Computed values

Q: What does r2SCAN give for a (0 1 0)-oriented surface of Ta₃NbV intermetallic in No. 12 (6.8 Å film)?
A: The E_vac − E_F is 4.77 eV.

Task: estimate the HSE06 result for a (110) surface slab of gallium monoxide (about 9 Å thick, with In for the outermost Ga) (remark: doubtful: this k-mesh is coarse for a metal).
Answer: E_vac − E_F 4.80 eV

Task: estimate the HISS result for the (010) surface of Ca6PdAu5 in Cmmm (15.1 Å film).
Answer: E_vac − E_F 2.89 eV

Task: estimate the PBEsol result for the (11-20) surface of TaNb2VN4 in P3m1 (5.8 Å film).
Answer: E_vac − E_F 4.14 eV

Task: estimate the r2SCAN result for the (11-20) surface of Nb2SC MAX phase in P63/mmc (6.5 Å film).
Answer: E_vac − E_F 4.10 eV

Task: estimate the vdW-DF2 result for the (11-20) surface of YNi2CuGa4 in R-3m (4.1 Å film).
Answer: E_vac − E_F 4.55 eV

Q: What does TASK give for a (1 1 0)-oriented surface of VW₂Cr₃ intermetallic in No. 123 (8.4 Å film)?
A: The E_vac − E_F is 4.50 eV.

Q: What does r²SCAN+SOC give for a (0 1 0)-oriented surface of VMo₄ intermetallic in No. 12 (6.6 Å film)?
A: The E_vac − E_F is 4.75 eV.

Q: What does BLYP give for a (110) surface slab of VIrCuGa intermetallic (about 10 Å thick, with Au for the outermost Cu)?
A: The E_vac − E_F is 4.58 eV.

Task: estimate the HSE12s result for a (1 0 0)-oriented surface of gadolinium gold silicide GdAu₂Si₂ in No. 139 (4.2 Å film).
Answer: E_vac − E_F 4.29 eV

Q: What does rMS-RPBEl give for a (1 0 0)-oriented surface of Y₂Pd₂Au intermetallic in No. 127 (3.7 Å film)?
A: The E_vac − E_F is 3.50 eV.

Q: What does PBEsol give for the S₂SbTe₃Y₆ (0 1 0) surface in No. 12 (12.3 Å film)?
A: The E_vac − E_F is 2.93 eV.

Q: What does r2SCAN give for a (1 0 0)-oriented surface of Rh₂Pt intermetallic in No. 62 (8.1 Å film)?
A: The E_vac − E_F is 4.72 eV.

Q: What does MS-B86bl give for the (010) surface of Ti2Al in Pnma (9.0 Å film)?
A: The E_vac − E_F is 4.22 eV.

Q: What does HSE06 give for a (1 0 0)-oriented surface of U₂Pt₂In intermetallic in No. 127 (3.8 Å film) (remark: not the ground state; doubtful)?
A: The E_vac − E_F is 3.48 eV.

Q: What does r2SCAN give for a (010) surface slab of SrCaGa₂ intermetallic (about 8 Å thick (on the ordered crystal's own axes))?
A: The E_vac − E_F is 2.72 eV.

Q: What does PBEsol give for a (1 0 0)-oriented surface of zirconium iron nickel silicide ZrFeNiSi₂ in No. 119 (3.7 Å film)?
A: The E_vac − E_F is 4.38 eV.

Q: What does PBEsol give for a (11-20)-oriented surface of scandium vanadium boride ScVB₄ in No. 191 (7.6 Å film)?
A: The E_vac − E_F is 4.64 eV.

Task: estimate the LDA result for the (110) surface of Y4AgIn in P4/mmm (10.0 Å film).
Answer: E_vac − E_F 2.77 eV

Q: What does PBEsol give for a (1 1 0)-oriented surface of Ru₂PtCuAl₂ intermetallic in No. 123 (6.4 Å film)?
A: The E_vac − E_F is 4.92 eV.

Task: estimate the PBEsol result for a (11-20)-oriented surface of AgCu₃ intermetallic in No. 166 (6.6 Å film).
Answer: E_vac − E_F 4.40 eV

Q: What does HSE06 give for a (0 0 1)-oriented surface of Au₂Cu intermetallic in No. 139 (17.2 Å film) (remark: doubtful: the k-mesh, or the interpolation on it, may be too coarse)?
A: The E_vac − E_F is 4.86 eV.

Q: What does vdW-DF-cx give for a (0 1 0)-oriented surface of strontium gallium germanide Sr₂Ga₂Ge in No. 12 (8.4 Å film)?
A: The E_vac − E_F is 2.76 eV.

Q: What does PBEsol give for the (11-20) surface of Ca2NiCu in R3m (6.1 Å film)?
A: The E_vac − E_F is 3.36 eV.

Task: estimate the PBEsol result for a (0 1 0)-oriented surface of Ca₃Ni₂Ga₃ intermetallic in No. 12 (4.1 Å film).
Answer: E_vac − E_F 2.54 eV

Task: estimate the r2SCAN result for a (1 0 0)-oriented surface of Ca₂Pd₂Bi intermetallic in No. 127 (7.8 Å film) (remark: doubtful).
Answer: E_vac − E_F 2.88 eV

Q: What does r2SCAN give for a (1 0 0)-oriented surface of Mn₂Ga₅ intermetallic in No. 127 (8.7 Å film)?
A: The E_vac − E_F is 4.21 eV.

Q: What does rVV10 give for a two-dimensional crystal of lutetium lead chloride Lu₂PbCl₂ in No. 166 (2 layers)?
A: The E_vac − E_F is 3.51 eV.

Task: estimate the r2SCAN result for a (1 0 0)-oriented surface of TiPdNiAu intermetallic in No. 119 (9.6 Å film).
Answer: E_vac − E_F 4.49 eV

Q: What does HSE06 give for a (0001)-oriented surface of Mg₃Zr₂ intermetallic in No. 166 (12.9 Å film)?
A: The E_vac − E_F is 3.75 eV.

Q: What does r2SCAN give for the (100) surface of Ba2InO4 in I4/mmm (10.5 Å film)?
A: The E_vac − E_F is 4.71 eV.

Task: estimate the HSE06 result for a (1 0 0)-oriented surface of barium manganese iron phosphide BaMnFeP₂ in No. 119 (3.8 Å film).
Answer: E_vac − E_F 3.81 eV